HSE06 hybrid DFT run on monoclinic AlAcS3 in No. 12, S-site Cl (ClS) (next to 2 Al), 1 in 18 finished: calculated maximum bandgap in the neighbourhood of the Fermi energy = 2.695 eV, calculated energy of the lowest unoccupied state relative to the highest occupied state = 0.000 eV
MGGAC run on WVO4 in Pbcn, (010) surface, 16.6 Å film (remark: not the ground state) finished: largest local magnetic moment (spin contribution) = 2.518 Bohr magnetons
r2SCAN+rVV10 run on Nb3Mo3CoAl in R3, neutral N interstitial, 32-atom cell finished: electronic density of states near the Fermi level (within about 0.4 eV) = 0.782 states/eV per atom, spin polarisation in the vicinity of the Fermi level = 3.95 %, net spin magnetisation per cell = 7.741 Bohr magnetons, largest local magnetic moment (spin contribution) = 1.696 Bohr magnetons
r2SCAN+rVV10 run on monoclinic GeSbSe in No. 12, nanosheet, 1 layer finished: valence band maximum below the vacuum level = 4.76 eV
HISS run on (11-20)-oriented rhombohedral KNCO surface in No. 160, 12.5 Å film finished: calculated direct gap Eg,dir = 6.230 eV
HSE06 hybrid DFT run on (001)-oriented orthorhombic Al2NiSc surface in No. 63, 10.0 Å film finished: electronic density of states near the Fermi level (within about 0.2 eV) = 0.408 states/eV per atom
vdW-DF2 run on BaCuSeF in P4/nmm, (100) surface, 4.2 Å film finished: calculated bandgap = 0.68 eV; vs measured: BaCuSeF (P4/nmm): band gap = 3.0 eV (298 K, bulk, undoped)
r2SCAN+rVV10 run on tetragonal PdCo3 in No. 139 finished: V/N = 11.9 Å3/atom
HSE06 hybrid DFT run on (100)-oriented orthorhombic GaCo2Y2 surface in No. 65, 5.6 Å film (remark: doubtful: it includes the strain energy of another functional's geometry) finished: γ_surf = 1.26 J/m²
sX-LDA run on (100)-oriented monoclinic IrTaO4 surface in No. 12, 5.9 Å film finished: calculated direct gap Eg,dir = 2.624 eV
DFT (PBEsol) run on Hf5ScC6, slab cut parallel to the (010) plane, about 10 Å thick ({110} on the underlying cubic axes), with Ti for the outermost Hf finished: work function φ = 4.20 eV
vdW-DF run on (110)-oriented monoclinic Zn2IrY8 surface in No. 12, 9.6 Å film finished: electronic density of states near the Fermi level (within about 0.2 eV) = 1.252 states/eV per atom
DFT-LDA run on (11-20)-oriented rhombohedral AlZnSrBa surface in No. 160, 8.9 Å film (remark: doubtful: it includes the strain energy of another functional's geometry) finished: γ_surf = 0.63 J/m²
r2SCAN meta-GGA run on Nb2V2C3 in R3m, W substituting for Nb (6-fold site), 1 in 8 finished: substitutional energy = 1.22 eV
TASK run on monoclinic Ga5Mg in No. 12 finished: calculated bandgap = 0.00 eV
DFT (PBEsol) run on (100)-oriented orthorhombic Au2PdTi surface in No. 59, 4.7 Å film finished: γ_surf = 1.41 J/m²
HISS run on rhombohedral SnB2TiO6 in No. 148, Ti-site Bi (BiTi), 1 in 4 (remark: doubtful: the cells may differ in a second way, such as a distortion that only some of them made, so their differences needn't come from the stated change) finished: calculated maximum bandgap in the neighbourhood of the Fermi energy = 2.054 eV, calculated energy of the lowest unoccupied state relative to the highest occupied state = 2.054 eV
AK13 run on triclinic InPS2Se2 in No. 1, In-site Si (SiIn), 1 in 6 finished: calculated maximum bandgap in the neighbourhood of the Fermi energy = 1.684 eV, calculated energy of the lowest unoccupied state relative to the highest occupied state = 0.000 eV
HISS run on CoMnS3 in P21/m, (010) surface, 9.8 Å film (remark: doubtful: it includes the strain energy of another functional's geometry) finished: γ_surf = 1.65 J/m²
AM05 run on tetragonal Fe2ThGe2 in No. 139 finished: electronic density of states near the Fermi level (within about 0.4 eV) = 0.801 states/eV per atom
PBEsol+D3(BJ) run on triclinic Ga7P2As3Sb2 in No. 1, Ga-site Cd (CdGa) (site 7 of 7), 1 in 14 (remark: doubtful) finished: net spin magnetisation per cell = 0.158 Bohr magnetons, largest local magnetic moment (spin contribution) = 0.024 Bohr magnetons
r2SCAN meta-GGA run on Cs2MoOCl5 in I4mm finished: largest local magnetic moment (spin contribution) = 0.481 Bohr magnetons
HSE06 hybrid DFT run on rutile VO2 in No. 136, O-site Si (Si_O), 6.25% Si (remark: doubtful: the cell's symmetry or starting geometry may have kept it from a lower structure) finished: net spin magnetisation per cell = 8 Bohr magnetons, largest local magnetic moment (spin contribution) = 1.449 Bohr magnetons
HSE06 hybrid DFT run on beta1-AlCu3 in No. 225, Cu-site Li (LiCu) (next to 4 Al and 4 Cu), 8.33% Li (remark: doubtful) finished: electronic density of states near the Fermi level (within about 0.4 eV) = 0.249 states/eV per atom